DFT results

Task: estimate the r2SCAN result for tetragonal Ir2FeGa (space group P4/mmm).
Answer: electric field gradient V_zz at Ir -2.46 ×10²¹ V/m², EFG asymmetry parameter η at the Ir site 0.00, absolute value of the nuclear quadrupole coupling constant of iridium 48.5 MHz and highest nuclear quadrupole resonance frequency of iridium 24.2 MHz

Q: What does r2SCAN give for Au-197 Moessbauer spectrometry of monoclinic Ca8PdAu2 (space group C2/m)?
A: The Mössbauer quadrupole splitting of gold is -1.52 mm/s, the electric field gradient V_zz at Au is -13.7 ×10²¹ V/m² and the EFG asymmetry parameter η at the Au site is 0.53.